| crystal | space group | method | result |
|---|---|---|---|
| Ba16Zr3Ti12ReO48 | R3m, rhombohedral | r²SCAN | shear modulus 88 GPa; elastic modulus (E) 217 GPa |
| strontium pyroborate (Sr2B2O5) | P2_1/c, monoclinic | r²SCAN | net magnetic moment μ 0.00 μ_B/atom |